When Ni adlayer on the Al-terminated NiAl(100) surface (A = 1.0 nm²) is calculated with rev-vdW-DF2, the electron work function at a surface coverage of 1.0 nm⁻² is 4.38 eV, the q_Bader per adsorbate (average, 1.0 nm⁻²) is -1.74 e, the electron work function at a surface coverage of 10.0 nm⁻² is 4.94 eV, the q_Bader per adsorbate (average, 10.0 nm⁻²) is -1.12 e, the electron work function at a surface coverage of 12.1 nm⁻² is 4.96 eV and the q_Bader per adsorbate (average, 12.1 nm⁻²) is -1.04 e.
We ran r2SCAN+rVV10 on Hf₀.₂₅Zr₀.₇₅O₂:Al (12.5 cat%) in the monoclinic P21/c phase with compensating V_O on 3.12% of sites (zero pressure, one Zr₂₁Hf₇Al₄O₆₂ SQS) and found that its mean Z* of Al is 3.41 e, its mean Z* of Zr is 5.17 e, its mean Z* of Hf is 5.09 e and its mean Z* of O is -2.55 e.
We ran hybrid DFT (HSE06) on the (S_O + Ti_Hf) complex in monoclinic hafnia (charge -2, spin 1, on the O site with 3 Hf at a mean 2.08 Å, about C1 symmetry, nucleus: Ti with 6 O at 2.16 to 2.31 Å and 1 S at 2.33 Å, part of the defect and with the most spin) (remark: transition-metal guests' couplings missed their lab check; the orbital term is left out, and may be large) and found that its dipolar hyperfine constant T for ⁴⁷Ti (A∥ = a_iso + 2T) is -2.93 MHz.
When Sc on Ga's site next to interstitial N in wurtzite GaN [P63mc] (charge 0, spin 1/2, about C1 symmetry, nucleus: Ga with 4 N at 1.91 to 1.95 Å, 2.54 Å from the atom with the most spin) is calculated with r2SCAN on HSE06 geometries, the e²qQ/h for ⁶⁹Ga is 30.5 MHz and the spin density integrated over the atom's Voronoi cell is 0.030 electrons.
We ran DFT (r2SCAN) on polar orthorhombic (Pca21) HfO2 with Ce on 12.5% of the cation sites ((001) film at +2% biaxial strain, one quasi-random Hf28Ce4O64 cell, uniform polarization reversal through the tetragonal structure) (remark: not checked against measurements; the tetragonal structure is distorted) and found that its energy of the polarization-reversed state with respect to the starting state, for a fixed dopant arrangement is 3.0 meV per formula unit and its half the switched polarization along c is 38.8 μC/cm2.
When the (N_O + Hᵢ) complex in β-gallium(III) oxide [C2/m] (O site, CN = 3 (Ga), d_avg = 1.87 Å, M = 1 μB (q = +1), 0 μB (q = 0), metastable at q = +1) is calculated with hybrid DFT (HSE06) (remark: one charge is never the lowest (negative U)), the transition level ε(+/0) measured from the VBM is 0.34 eV and the transition level ε(+/0) measured down from the CBM is 3.87 eV.
We ran r2SCAN ΔSCF on HSE06 geometries on an O atom (bonded to 2 Hf at 2.08 to 2.17 Å and 1 Zr at 2.12 Å; 2.7 Å from the defect's centre; 1.9 Å into the orthorhombic Hf0.5Zr0.5O2 from the interface) at an O vacancy with added 2 F (charge 0; at the interface) in a stack of orthorhombic Hf₀.₅Zr₀.₅O₂(100) slab supported on non-crystalline SiO₂ (remark: atoms' shifts narrowly missed their lab check; one small model of the interface; the alloy is an ordered stand-in) and found that its O 1s core-level shift vs. the average line in pristine orthorhombic Hf₀.₅Zr₀.₅O₂ is 0.01 eV.
When a Ga atom (bonded to 5 O; 3.32 Å from the defect) at interstitial H (charge -1; as a hydroxyl; nearest metals Ga at 2.4 Å, Zn at 2.5 Å, Ga at 2.8 Å, In at 2.8 Å and Zn at 3.0 Å) in non-crystalline In–Ga–Zn oxide with [In]:[Ga]:[Zn] = 1:4:1 is calculated with LAK on r2SCAN geometries (remark: such values missed their lab check; a learned potential made the glass; metals trap two of the electrons, and in HSE06 such forms are almost never as stable as charge +1), the ⁷¹Ga quadrupole coupling constant (C_Q) is -12.3 MHz.